Computed values

titanium(III) nitride, +1% uniaxial strain along [111]; RPBE; near-Fermi-level density of states (DOS, window half-width ≈ 0.2 eV) 0.448 states/eV per atom; avg. Fermi velocity v<sub>F</sub> 6.689 10⁵ m/s; direction-averaged ω<sub>p</sub> 7.435 eV; intraband plasma frequency ω<sub>p</sub> (E ∥ ab) 7.483 eV; intraband plasma energy for polarisation parallel to the c axis 7.339 eV; product of resistivity and electron mean free path, averaged over directions 6.195 10⁻¹⁶ Ω m²; vs experiment: unstrained TiN (Fm-3m): plasma energy 7 eV
ordered Ta<sub>0.5</sub>Nb<sub>0.5</sub>C (#123); GGA-PBEsol; near-Fermi-level density of states (DOS, window half-width ≈ 0.2 eV) 0.329 states/eV per atom; avg. Fermi velocity v<sub>F</sub> 8.654 10⁵ m/s
Ta2WN3 (P-6m2); GGA-PBEsol; near-Fermi-level density of states (DOS, window half-width ≈ 0.2 eV) 0.358 states/eV per atom; Voigt–Reuss–Hill shear modulus 210.2 GPa; polycrystalline Young's modulus (Hill) 531.5 GPa; stiffness matrix element C11 654.9 GPa; stiffness matrix element C12 202.8 GPa; stiffness matrix element C13 227.7 GPa
AgCuIn2 (P-3m1); GGA-PBEsol; near-Fermi-level density of states (DOS, window half-width ≈ 0.2 eV) 0.425 states/eV per atom; avg. Fermi velocity v<sub>F</sub> 10.42 10⁵ m/s; Voigt–Reuss–Hill shear modulus 12.78 GPa; polycrystalline Young's modulus (Hill) 36.33 GPa; stiffness matrix element C11 83.17 GPa; stiffness matrix element C12 75.21 GPa
PdAgSnSb (#156); GGA-PBEsol; near-Fermi-level density of states (DOS, window half-width ≈ 0.2 eV) 0.393 states/eV per atom; avg. Fermi velocity v<sub>F</sub> 8.541 10⁵ m/s; Voigt–Reuss–Hill shear modulus 26.19 GPa; polycrystalline Young's modulus (Hill) 71.57 GPa; stiffness matrix element C11 118.9 GPa; stiffness matrix element C12 86.49 GPa
nickeline (NiAs) (P63/mmc), +1.5% uniaxial strain along [0001], other dimensions held; optB88-vdW; near-Fermi-level density of states (DOS, window half-width ≈ 0.2 eV) 0.597 states/eV per atom; avg. Fermi velocity v<sub>F</sub> 5.649 10⁵ m/s; E<sub>strain</sub> 1.903 meV/atom; uniaxial normal stress (compression negative) 2.541 GPa
rutile-type iridium(IV) oxide, -2.4% biaxial strain in the (001) plane; DFT-LDA; near-Fermi-level density of states (DOS, window half-width ≈ 0.2 eV) 0.440 states/eV per atom
Mo<sub>2</sub>ZrCN<sub>2</sub> (#156), on the lattice of Hf2ZrCN2; GGA-PBEsol; near-Fermi-level density of states (DOS, window half-width ≈ 0.2 eV) 0.635 states/eV per atom; direction-averaged ω<sub>p</sub> 4.510 eV; intraband plasma frequency ω<sub>p</sub> (E ∥ ab) 5.085 eV; intraband plasma energy for polarisation parallel to the c axis 3.050 eV; product of resistivity and electron mean free path, averaged over directions 9.787 10⁻¹⁶ Ω m²; ρ<sub>0λ</sub> within the basal plane 7.828 10⁻¹⁶ Ω m²